According to r²SCAN, ScFe4Ru in F-43m has a net magnetization of 1.60 T and a spin polarization at EF of 54 %.
At the r²SCAN level, Pt₂NiSc in I4/mmm, no. 139 shows a net magnetization of 0.15 T and a spin polarization at EF of -53 %.
Experiment gives Ni3Yb (R-3m) a saturation moment per atom of 0.5 μB (probably not fully saturated). According to r²SCAN, Ni₃Yb in R3̄m, no. 166 has a net magnetization of 0.28 T and a spin polarization at EF of -73 %.
According to r²SCAN, NiCo₃Ti₄ in R3̄m, no. 166 has a net magnetization of 0.13 T and a spin polarization at EF of 49 %.
According to r²SCAN, GaAmTeO6 in P-31c has a net magnetization of 0.60 T.
At the r²SCAN level, Pt₂Co₃Nb₂ in C2/m, no. 12 shows a net magnetization of 0.33 T and a spin polarization at EF of -20 %.
At the r²SCAN level, Ni₁₄TiSc in P4/mmm, no. 123 shows a net magnetization of 0.46 T and a spin polarization at EF of -80 %.
According to r²SCAN, VNpTlO₆ in C2, no. 5 has a net magnetization of 0.071 T.